DFT results

Within DFT-r2SCAN, an O atom (bonded to 3 Ga; 2.83 Å from the defect) at interstitial H (charge -1; as H on metal; nearest metals Ga at 1.6 Å, Ga at 2.1 Å, In at 3.1 Å, Ga at 3.3 Å and Ga at 3.4 Å) in amorphous In-Ga-Zn oxide (In:Ga:Zn = 1:4:1) (remark: not checked against measurements; a learned potential made the glass; usually not the lowest form at this charge; includes a lasting rearrangement of the glass; without the cell's charged background, about 0.2 eV higher per unit of positive charge; with the core hole its sign may differ) is found to have an initial-state O 1s core-level shift (CLS) from the mean O binding energy in the defect-free film of -0.13 eV and an initial-state chemical shift of the O 1s XPS binding energy from the same atom's defect-free value of -0.04 eV. An O atom (bonded to 1 In, 1 Ga and 1 Zn; 3.24 Å from the defect) at an O vacancy with one H 3.2 Å away (charge -1; as H on metal; the missing O was bonded to 2 In, 1 Ga and 1 Zn; the metals nearest to the vacant site are Ga at 1.5 Å, In at 1.9 Å, In at 2.1 Å, Ga at 3.7 Å and In at 3.8 Å) in In-Ga-Zn oxide (amorphous, 4:1:1 metal atomic ratio) was studied in DFT-r2SCAN (remark: not checked against measurements; a learned potential made the glass; it may ionize in a larger cell; metals trap two of the electrons, and in HSE06 such forms are almost never as stable as charge +1; includes a lasting rearrangement of the glass; without the cell's charged background, about 0.2 eV higher per unit of positive charge; with the core hole its sign may differ), where its initial-state O 1s core-level shift (CLS) from the mean O binding energy in the defect-free film equals 0.11 eV and its initial-state chemical shift of the O 1s XPS binding energy from the same atom's defect-free value equals 0.01 eV. Within DFT-r2SCAN, an O atom (bonded to 4 In; 3.28 Å from the defect) at interstitial H (charge -1; as H on metal; nearest metals In at 1.8 Å, Zn at 2.6 Å, In at 3.1 Å, Zn at 3.1 Å and Zn at 3.1 Å) in amorphous indium zinc oxide with an atomic In:Zn ratio of 1:1 (remark: not checked against measurements; a learned potential made the glass; usually not the lowest form at this charge; without the cell's charged background, about 0.2 eV higher per unit of positive charge; with the core hole its sign may differ) is found to have an initial-state O 1s core-level shift (CLS) from the mean O binding energy in the defect-free film of -0.09 eV and an initial-state chemical shift of the O 1s XPS binding energy from the same atom's defect-free value of -0.22 eV. An O atom (bonded to 4 In; 3.50 Å from the defect) at an O vacancy holding two H (charge +2; as one H on metal and a hydroxyl; the missing O was bonded to 1 In and 2 Zn; nearest metals Zn at 1.9 Å, Zn at 2.0 Å, In at 2.1 Å, In at 3.3 Å and Ga at 3.4 Å) in In-Ga-Zn oxide (amorphous, 3:1:2 metal atomic ratio) was studied in DFT-r2SCAN (remark: not checked against measurements; a learned potential made the glass; without the cell's charged background, about 0.2 eV higher per unit of positive charge; with the core hole its sign may differ), where its initial-state O 1s core-level shift (CLS) from the mean O binding energy in the defect-free film equals -0.35 eV and its initial-state chemical shift of the O 1s XPS binding energy from the same atom's defect-free value equals -0.05 eV. Within DFT-r2SCAN, an O atom (neighbours Zn at 1.99 Å (which has 3 O), In at 2.13 Å (5 O), In at 2.25 Å (6 O), In at 2.41 Å (5 O); 2.51 Å from the defect) at an O vacancy (charge 0; the missing O was bonded to 2 In and 2 Zn; nearest metals Zn at 1.6 Å, Zn at 1.7 Å, In at 2.0 Å, In at 2.3 Å and Ga at 3.3 Å) in In-Ga-Zn oxide (amorphous, 5:1:3 metal atomic ratio) (remark: not checked against measurements; a learned potential made the glass; the structure isn't a minimum in HSE06; with the core hole its sign may differ) is found to have an initial-state O 1s core-level shift (CLS) from the mean O binding energy in the defect-free film of -0.21 eV and an initial-state chemical shift of the O 1s XPS binding energy from the same atom's defect-free value of 0.26 eV. An O atom (bonded to 3 Ga; 3.54 Å from the defect) at an O vacancy holding one H (charge -1; as H on metal; the missing O was bonded to 3 Ga; nearest metals Ga at 1.9 Å, Ga at 2.0 Å, Ga at 2.2 Å, Ga at 3.0 Å and Ga at 3.2 Å) in amorphous Ga₂O₃ was studied in DFT-r2SCAN (remark: not checked against measurements; a learned potential made the glass; metals trap two of the electrons; without the cell's charged background, about 0.2 eV higher per unit of positive charge; with the core hole its sign may differ), where its initial-state O 1s core-level shift (CLS) from the mean O binding energy in the defect-free film equals -0.46 eV and its initial-state chemical shift of the O 1s XPS binding energy from the same atom's defect-free value equals -0.06 eV. Within DFT-r2SCAN, an O atom (bonded to 2 Ga and 1 Zn; 2.87 Å from the defect) at an O vacancy with one H 2.1 Å away (charge -1; as H on metal; the missing O was bonded to 3 Ga; the metals nearest to the vacant site are Ga at 1.5 Å, Ga at 1.6 Å, Ga at 2.1 Å, Ga at 3.2 Å and Zn at 3.3 Å) in amorphous Ga-Zn oxide (Ga:Zn = 5:1) (remark: not checked against measurements; a learned potential made the glass; metals trap two of the electrons; without the cell's charged background, about 0.2 eV higher per unit of positive charge; with the core hole its sign may differ) is found to have an initial-state O 1s core-level shift (CLS) from the mean O binding energy in the defect-free film of 0.07 eV and an initial-state chemical shift of the O 1s XPS binding energy from the same atom's defect-free value of -0.20 eV. Within DFT-r2SCAN, an O atom (bonded to 3 Ga; 3.65 Å from the defect) at interstitial H (charge -1; as H on metal; nearest metals Ga at 1.5 Å, Ga at 2.7 Å, Ga at 2.9 Å, In at 3.2 Å and Ga at 3.3 Å) in amorphous indium gallium oxide with an atomic In:Ga ratio of 1:5 (remark: not checked against measurements; a learned potential made the glass; usually not the lowest form at this charge; includes a lasting rearrangement of the glass; without the cell's charged background, about 0.2 eV higher per unit of positive charge; with the core hole its sign may differ) is found to have an initial-state O 1s core-level shift (CLS) from the mean O binding energy in the defect-free film of 0.04 eV and an initial-state chemical shift of the O 1s XPS binding energy from the same atom's defect-free value of -0.58 eV. An O atom (bonded to 1 In, 1 Ga and 2 Zn; 2.65 Å from the defect) at an O vacancy with one H 3.1 Å away (charge -1; as H on metal; the missing O was bonded to 1 In, 1 Ga and 2 Zn; the metals nearest to the vacant site are In at 1.7 Å, In at 2.1 Å, Zn at 2.2 Å, Ga at 2.7 Å and Zn at 3.2 Å) in amorphous In-Ga-Zn oxide (In:Ga:Zn = 1:1:2) was studied in DFT-r2SCAN (remark: not checked against measurements; a learned potential made the glass; metals trap two of the electrons, and in HSE06 such forms are almost never as stable as charge +1; includes a lasting rearrangement of the glass; without the cell's charged background, about 0.2 eV higher per unit of positive charge; with the core hole its sign may differ), where its initial-state O 1s core-level shift (CLS) from the mean O binding energy in the defect-free film equals -0.94 eV and its initial-state chemical shift of the O 1s XPS binding energy from the same atom's defect-free value equals -0.55 eV. Within DFT-r2SCAN, an O atom (bonded to 1 In and 3 Ga; 2.70 Å from the defect) at an O vacancy holding one H (charge -1; as H on metal; the missing O was bonded to 3 Ga; nearest metals Ga at 1.9 Å, Ga at 2.2 Å, Ga at 2.5 Å, Ga at 2.5 Å and Ga at 2.9 Å) in amorphous indium gallium oxide with an atomic In:Ga ratio of 1:2 (remark: not checked against measurements; a learned potential made the glass; metals trap two of the electrons, and in HSE06 such forms are almost never as stable as charge +1; includes a lasting rearrangement of the glass; without the cell's charged background, about 0.2 eV higher per unit of positive charge; with the core hole its sign may differ) is found to have an initial-state O 1s core-level shift (CLS) from the mean O binding energy in the defect-free film of 0.59 eV and an initial-state chemical shift of the O 1s XPS binding energy from the same atom's defect-free value of -0.17 eV. Within DFT-r2SCAN, an O atom (bonded to 1 In, 1 Ga and 2 Zn; 2.82 Å from the defect) at an O vacancy holding one H (charge -1; as H on metal; the missing O was bonded to 1 Ga and 2 Zn; nearest metals Ga at 1.6 Å, Zn at 1.7 Å, Zn at 2.3 Å, Zn at 3.1 Å and Zn at 3.2 Å) in In-Ga-Zn oxide (amorphous, 1:1:4 metal atomic ratio) (remark: not checked against measurements; a learned potential made the glass; metals trap two of the electrons, and in HSE06 such forms are almost never as stable as charge +1; without the cell's charged background, about 0.2 eV higher per unit of positive charge; with the core hole its sign may differ) is found to have an initial-state O 1s core-level shift (CLS) from the mean O binding energy in the defect-free film of 0.21 eV and an initial-state chemical shift of the O 1s XPS binding energy from the same atom's defect-free value of -0.19 eV. Within DFT-r2SCAN, an O atom (bonded to 2 In and 1 Ga; 3.14 Å from the defect) at interstitial H (charge +1; as a hydroxyl; nearest metals In at 2.5 Å, In at 2.7 Å, In at 2.8 Å, Zn at 2.9 Å and Zn at 3.1 Å) in In-Ga-Zn oxide (amorphous, 2:1:3 metal atomic ratio) (remark: not checked against measurements; a learned potential made the glass; without the cell's charged background, about 0.2 eV higher per unit of positive charge; with the core hole its sign may differ) is found to have an initial-state O 1s core-level shift (CLS) from the mean O binding energy in the defect-free film of 0.12 eV and an initial-state chemical shift of the O 1s XPS binding energy from the same atom's defect-free value of 0.02 eV. An O atom (bonded to 3 Ga; 3.80 Å from the defect) at an O vacancy (charge +2; the missing O was bonded to 1 Ga and 3 Zn; nearest metals Ga at 2.1 Å, Zn at 2.7 Å, Zn at 2.8 Å, Zn at 2.9 Å and Ga at 3.2 Å) in amorphous gallium zinc oxide with an atomic Ga:Zn ratio of 1:1 was studied in DFT-r2SCAN (remark: not checked against measurements; a learned potential made the glass; includes a lasting rearrangement of the glass; without the cell's charged background, about 0.2 eV higher per unit of positive charge; with the core hole its sign may differ), where its initial-state O 1s core-level shift (CLS) from the mean O binding energy in the defect-free film equals 0.73 eV and its initial-state chemical shift of the O 1s XPS binding energy from the same atom's defect-free value equals 0.46 eV. Within DFT-r2SCAN, an O atom (bonded to 2 Ga and 2 Zn; 2.99 Å from the defect) at an O vacancy holding one H (charge -1; as H on metal; the missing O was bonded to 2 Ga and 2 Zn; nearest metals Zn at 1.8 Å, Zn at 2.2 Å, Ga at 2.7 Å, Ga at 3.1 Å and Ga at 3.4 Å) in In-Ga-Zn oxide (amorphous, 1:3:6 metal atomic ratio) (remark: not checked against measurements; a learned potential made the glass; it may ionize in a larger cell; metals trap two of the electrons, and in HSE06 such forms are almost never as stable as charge +1; without the cell's charged background, about 0.2 eV higher per unit of positive charge; with the core hole its sign may differ) is found to have an initial-state O 1s core-level shift (CLS) from the mean O binding energy in the defect-free film of 0.73 eV and an initial-state chemical shift of the O 1s XPS binding energy from the same atom's defect-free value of -0.10 eV. Within DFT-r2SCAN, an O atom (bonded to 1 In, 1 Ga and 1 Zn; 3.11 Å from the defect) at an O vacancy holding two H (charge 0; as two H on metals; the missing O was bonded to 1 In, 2 Ga and 1 Zn; nearest metals Ga at 2.0 Å, Ga at 2.2 Å, In at 2.3 Å, Zn at 2.8 Å and Ga at 3.4 Å) in amorphous In-Ga-Zn oxide (In:Ga:Zn = 2:3:1) (remark: not checked against measurements; a learned potential made the glass; with the core hole its sign may differ) is found to have an initial-state O 1s core-level shift (CLS) from the mean O binding energy in the defect-free film of -0.43 eV and an initial-state chemical shift of the O 1s XPS binding energy from the same atom's defect-free value of 0.12 eV. Within DFT-r2SCAN, an O atom (bonded to 1 Ga and 3 Zn; 3.27 Å from the defect) at interstitial H (charge -1; as a hydroxyl; nearest metals Zn at 2.4 Å, Zn at 2.4 Å, Ga at 2.5 Å, Zn at 2.9 Å and Zn at 3.1 Å) in amorphous gallium zinc oxide with an atomic Ga:Zn ratio of 1:2 (remark: not checked against measurements; a learned potential made the glass; metals trap two of the electrons, and in HSE06 such forms are almost never as stable as charge +1; includes a lasting rearrangement of the glass; without the cell's charged background, about 0.2 eV higher per unit of positive charge; with the core hole its sign may differ) is found to have an initial-state O 1s core-level shift (CLS) from the mean O binding energy in the defect-free film of 0.34 eV and an initial-state chemical shift of the O 1s XPS binding energy from the same atom's defect-free value of 0.05 eV. Within DFT-r2SCAN, an O atom (of a hydroxyl; neighbours In at 2.17 Å (which has 6 O), In at 2.23 Å (6 O); H at 0.986 Å; 0.99 Å from the defect) at interstitial H (charge -1; as a hydroxyl; nearest metals Zn at 2.5 Å, In at 2.6 Å, In at 2.6 Å, Zn at 2.7 Å and In at 2.9 Å) in amorphous In-Zn oxide (In:Zn = 2:1) (remark: not checked against measurements; a learned potential made the glass; it may ionize in a larger cell; metals trap two of the electrons, and in HSE06 such forms are almost never as stable as charge +1; includes a lasting rearrangement of the glass; without the cell's charged background, about 0.2 eV higher per unit of positive charge; with the core hole its sign may differ) is found to have an initial-state O 1s core-level shift (CLS) from the mean O binding energy in the defect-free film of 0.40 eV and an initial-state chemical shift of the O 1s XPS binding energy from the same atom's defect-free value of 0.98 eV. An O atom (bonded to 4 Zn; 3.69 Å from the defect) at an O vacancy holding two H (charge +2; as one H on metal and a hydroxyl; the missing O was bonded to 1 Ga and 3 Zn; nearest metals Ga at 1.8 Å, Zn at 1.9 Å, Zn at 2.5 Å, Ga at 3.2 Å and Zn at 3.2 Å) in amorphous Ga-Zn oxide (Ga:Zn = 1:5) was studied in DFT-r2SCAN (remark: not checked against measurements; a learned potential made the glass; without the cell's charged background, about 0.2 eV higher per unit of positive charge; with the core hole its sign may differ), where its initial-state O 1s core-level shift (CLS) from the mean O binding energy in the defect-free film equals -0.39 eV and its initial-state chemical shift of the O 1s XPS binding energy from the same atom's defect-free value equals 0.10 eV. An O atom (bonded to 2 In and 1 Zn; 2.71 Å from the defect) at an O vacancy holding one H (charge -1; as H on metal; the missing O was bonded to 2 In and 1 Ga; nearest metals Ga at 1.6 Å, In at 1.7 Å, In at 2.4 Å, Zn at 3.3 Å and Zn at 3.7 Å) in In-Ga-Zn oxide (amorphous, 5:1:6 metal atomic ratio) was studied in DFT-r2SCAN (remark: not checked against measurements; a learned potential made the glass; it may ionize in a larger cell; metals trap two of the electrons, and in HSE06 such forms are almost never as stable as charge +1; without the cell's charged background, about 0.2 eV higher per unit of positive charge; with the core hole its sign may differ), where its initial-state O 1s core-level shift (CLS) from the mean O binding energy in the defect-free film equals -0.29 eV and its initial-state chemical shift of the O 1s XPS binding energy from the same atom's defect-free value equals -0.08 eV. Within DFT-r2SCAN, an O atom (bonded to 2 Ga and 1 Zn; 3.88 Å from the defect) at interstitial H (charge -1; as a hydroxyl; nearest metals Ga at 2.3 Å, Zn at 2.4 Å, Ga at 2.5 Å, Ga at 2.5 Å and Zn at 2.7 Å) in amorphous gallium zinc oxide with an atomic Ga:Zn ratio of 2:1 (remark: not checked against measurements; a learned potential made the glass; metals trap two of the electrons; includes a lasting rearrangement of the glass; without the cell's charged background, about 0.2 eV higher per unit of positive charge; with the core hole its sign may differ) is found to have an initial-state O 1s core-level shift (CLS) from the mean O binding energy in the defect-free film of -0.32 eV and an initial-state chemical shift of the O 1s XPS binding energy from the same atom's defect-free value of 0.12 eV. An O atom (bonded to 1 In, 1 Ga and 2 Zn; 3.06 Å from the defect) at an O vacancy (charge 0; the missing O was bonded to 2 In and 1 Ga; nearest metals In at 1.5 Å, In at 2.0 Å, Ga at 2.1 Å, Ga at 3.2 Å and Zn at 3.4 Å) in In-Ga-Zn oxide (amorphous, 2:1:2 metal atomic ratio) was studied in DFT-r2SCAN (remark: not checked against measurements; a learned potential made the glass; with the core hole its sign may differ), where its initial-state O 1s core-level shift (CLS) from the mean O binding energy in the defect-free film equals 0.20 eV and its initial-state chemical shift of the O 1s XPS binding energy from the same atom's defect-free value equals 0.23 eV. An O atom (bonded to 2 In and 2 Zn; 3.20 Å from the defect) at interstitial H (charge +1; as a hydroxyl; nearest metals Ga at 2.2 Å, Zn at 2.4 Å, Zn at 2.4 Å, Zn at 2.5 Å and In at 2.7 Å) in amorphous InGaZnO4 (cooled at 3 K/ps) was studied in DFT-r2SCAN (remark: not checked against measurements; a learned potential made the glass; without the cell's charged background, about 0.2 eV higher per unit of positive charge; with the core hole its sign may differ), where its initial-state O 1s core-level shift (CLS) from the mean O binding energy in the defect-free film equals -0.03 eV and its initial-state chemical shift of the O 1s XPS binding energy from the same atom's defect-free value equals 0.20 eV. An O atom (bonded to 2 Ga; 3.26 Å from the defect) at an O vacancy (charge +2; the missing O was bonded to 2 In and 1 Ga; nearest metals In at 2.2 Å, Ga at 2.8 Å, In at 3.0 Å, Zn at 3.2 Å and Ga at 3.3 Å) in In-Ga-Zn oxide (amorphous, 1:3:2 metal atomic ratio) was studied in DFT-r2SCAN (remark: not checked against measurements; a learned potential made the glass; without the cell's charged background, about 0.2 eV higher per unit of positive charge; with the core hole its sign may differ), where its initial-state O 1s core-level shift (CLS) from the mean O binding energy in the defect-free film equals -0.46 eV and its initial-state chemical shift of the O 1s XPS binding energy from the same atom's defect-free value equals -0.10 eV. Within DFT-r2SCAN, an O atom (bonded to 3 In and 1 Ga; to 2 In and 1 Ga without the defect; 3.09 Å from the defect) at an O vacancy holding one H (charge +1; as H on metal; the missing O was bonded to 1 In and 2 Ga; nearest metals In at 1.6 Å, Ga at 1.9 Å, Ga at 3.2 Å, In at 3.2 Å and Ga at 3.3 Å) in amorphous indium gallium oxide with an atomic In:Ga ratio of 2:1 (remark: not checked against measurements; a learned potential made the glass; includes a lasting rearrangement of the glass; without the cell's charged background, about 0.2 eV higher per unit of positive charge; with the core hole its sign may differ) is found to have an initial-state O 1s core-level shift (CLS) from the mean O binding energy in the defect-free film of 0.09 eV and an initial-state chemical shift of the O 1s XPS binding energy from the same atom's defect-free value of 0.05 eV. An O atom (bonded to 2 In and 1 Ga; 3.07 Å from the defect) at interstitial H (charge +1; as a hydroxyl; nearest metals Ga at 2.4 Å, In at 2.6 Å, In at 2.6 Å, In at 2.7 Å and In at 2.9 Å) in amorphous In-Ga oxide (In:Ga = 1:1) was studied in DFT-r2SCAN (remark: not checked against measurements; a learned potential made the glass; without the cell's charged background, about 0.2 eV higher per unit of positive charge; with the core hole its sign may differ), where its initial-state O 1s core-level shift (CLS) from the mean O binding energy in the defect-free film equals 0.11 eV and its initial-state chemical shift of the O 1s XPS binding energy from the same atom's defect-free value equals 0.24 eV. Within DFT-r2SCAN, an O atom (bonded to 2 Ga and 1 Zn; 3.23 Å from the defect) at an O vacancy (charge +2; the missing O was bonded to 2 Ga and 1 Zn; nearest metals Ga at 2.5 Å, Zn at 2.7 Å, Ga at 2.7 Å, Ga at 2.9 Å and Ga at 3.1 Å) in In-Ga-Zn oxide (amorphous, 1:2:1 metal atomic ratio) (remark: not checked against measurements; a learned potential made the glass; without the cell's charged background, about 0.2 eV higher per unit of positive charge; with the core hole its sign may differ) is found to have an initial-state O 1s core-level shift (CLS) from the mean O binding energy in the defect-free film of -0.08 eV and an initial-state chemical shift of the O 1s XPS binding energy from the same atom's defect-free value of 0.04 eV. An O atom (bonded to 3 In and 1 Ga; 3.18 Å from the defect) at an O vacancy (charge +2; the missing O was bonded to 2 In and 1 Ga; nearest metals In at 2.3 Å, Ga at 2.3 Å, In at 2.4 Å, Ga at 3.2 Å and In at 3.4 Å) in amorphous indium gallium oxide with an atomic In:Ga ratio of 3:1 was studied in DFT-r2SCAN (remark: not checked against measurements; a learned potential made the glass; includes a lasting rearrangement of the glass; without the cell's charged background, about 0.2 eV higher per unit of positive charge; with the core hole its sign may differ), where its initial-state O 1s core-level shift (CLS) from the mean O binding energy in the defect-free film equals 0.87 eV and its initial-state chemical shift of the O 1s XPS binding energy from the same atom's defect-free value equals 0.36 eV. An O atom (bonded to 2 In and 1 Ga; 2.70 Å from the defect) at interstitial H (charge -1; as H on metal; nearest metals In at 1.8 Å, In at 1.9 Å, In at 2.7 Å, In at 3.0 Å and Zn at 3.2 Å) in In-Ga-Zn oxide (amorphous, 3:2:1 metal atomic ratio) was studied in DFT-r2SCAN (remark: not checked against measurements; a learned potential made the glass; usually not the lowest form at this charge; without the cell's charged background, about 0.2 eV higher per unit of positive charge; with the core hole its sign may differ), where its initial-state O 1s core-level shift (CLS) from the mean O binding energy in the defect-free film equals -0.21 eV and its initial-state chemical shift of the O 1s XPS binding energy from the same atom's defect-free value equals -0.11 eV. An O atom (bonded to 4 Zn; 3.63 Å from the defect) at an O vacancy (charge 0; the missing O was bonded to 4 Zn; nearest metals Zn at 1.7 Å, Zn at 1.8 Å, Zn at 1.9 Å, Zn at 2.1 Å and Zn at 3.2 Å) in amorphous indium zinc oxide with an atomic In:Zn ratio of 1:5 was studied in DFT-r2SCAN (remark: not checked against measurements; a learned potential made the glass; it may ionize in a larger cell; with the core hole its sign may differ), where its initial-state O 1s core-level shift (CLS) from the mean O binding energy in the defect-free film equals -0.03 eV and its initial-state chemical shift of the O 1s XPS binding energy from the same atom's defect-free value equals -0.04 eV. Within DFT-r2SCAN, an O atom (bonded to 4 In; 3.09 Å from the defect) at an O vacancy holding two H (charge +2; as one H on metal and a hydroxyl; the missing O was bonded to 3 In; nearest metals In at 2.0 Å, In at 2.3 Å, In at 2.7 Å, Zn at 2.8 Å and In at 3.5 Å) in amorphous indium zinc oxide with an atomic In:Zn ratio of 5:1 (remark: not checked against measurements; a learned potential made the glass; without the cell's charged background, about 0.2 eV higher per unit of positive charge; with the core hole its sign may differ) is found to have an initial-state O 1s core-level shift (CLS) from the mean O binding energy in the defect-free film of 0.79 eV and an initial-state chemical shift of the O 1s XPS binding energy from the same atom's defect-free value of 0.32 eV.